formula, case, method, remark, mean Cl-Si ICOHP (added Cl bonded to 1 Si) [eV], mean Cl-Si bond order ICOBI (added Cl bonded to 1 Si)
"Si0.5Ge0.5(100)-(2×1), with one H on each dimer atom, after adsorbing 0.8 HCl per nm²", 1.23 nm² cell, r²SCAN+rVV10, "a rebuilt layer, which a real surface needn't reach; from a provisional projection; one random arrangement of the alloy", -6.94, 0.88